DFT results

We ran BLYP on the (11-20) surface of SrPdP (P63/mmc) (6.1 Å film) and found that its DOS near EF (about ±0.2 eV) is 0.985 states/eV per atom. We ran r2SCAN+SOC on the (10-10) face of Y6GaAs2 (P-62m, no. 189) (film 20.3 angstroms in thickness) and found that its DOS near EF (about ±0.2 eV) is 1.089 states/eV per atom. We ran optB88-vdW on the (1 0 1) face of Ir2AuSi2 (I4/mmm, no. 139) (film 10.4 angstroms in thickness) and found that its DOS near EF (about ±0.2 eV) is 0.275 states/eV per atom. When a (001) surface slab of CaPd2Sn (thickness ≈ 11 Å, indices referred to the ordered cell) is calculated with r2SCAN, the DOS near EF (about ±0.2 eV) is 0.372 states/eV per atom. We ran optB86b-vdW on Hf2Se (P63/mmc) and found that its DOS near EF (about ±0.2 eV) is 0.395 states/eV per atom. When the (10-10) face of Y3Pd2Zn (P-3m1, no. 164) (film 4.3 angstroms in thickness) is calculated with HISS, the DOS near EF (about ±0.2 eV) is 0.688 states/eV per atom. We ran HSE06 on the (1 1 0) face of Zr5C2N3 (I4/mmm, no. 139) (film 6.9 angstroms in thickness) and found that its DOS near EF (about ±0.2 eV) is 0.228 states/eV per atom. We ran r2SCAN+D3(BJ) on the (001) surface of Ag3Al (C2/c) (4.7 Å film) and found that its DOS near EF (about ±0.2 eV) is 0.387 states/eV per atom. When the (100) surface of Ta6Ru5Rh (C2/m) (6.2 Å film) is calculated with PBEsol, the DOS near EF (about ±0.2 eV) is 0.930 states/eV per atom. When the (101) surface of BaSr2In3 (P4/mmm) (7.7 Å film) is calculated with HSE06, the DOS near EF (about ±0.2 eV) is 0.452 states/eV per atom. We ran LDA (VWN) on the (1 0 0) face of Zr2TaSi2 (P4/mbm, no. 127) (film 17.1 angstroms in thickness) and found that its DOS near EF (about ±0.2 eV) is 0.721 states/eV per atom. We ran EV93 on the (010) surface of Sc5BiTe4 (Immm) (8.8 Å film) and found that its DOS near EF (about ±0.2 eV) is 0.637 states/eV per atom. When the (110) surface of Ir4Ni5 (I4/mmm) (5.5 Å film) is calculated with PBEsol, the DOS near EF (about ±0.2 eV) is 1.854 states/eV per atom. We ran r2SCAN on the (0 1 0) face of Hf3PTe3 (P21/m, no. 11) (film 5.7 angstroms in thickness) and found that its DOS near EF (about ±0.2 eV) is 0.345 states/eV per atom. When a (100) surface slab of Y2RhSi2 (thickness: approx. 13 Å, indexing: ordered cell, substitution: Lu for outermost Y) is calculated with PBEsol, the DOS near EF (about ±0.2 eV) is 0.649 states/eV per atom. We ran PBEsol on a (100) film of MnCo4Ni4 (about 11 Å thick (on the ordered crystal's own axes), with Pd for the outermost Ni) and found that its DOS near EF (about ±0.2 eV) is 1.170 states/eV per atom, its electron spin polarization in an energy window around EF is -53.58 % and its largest atomic spin magnetic moment is 3.347 μ_B.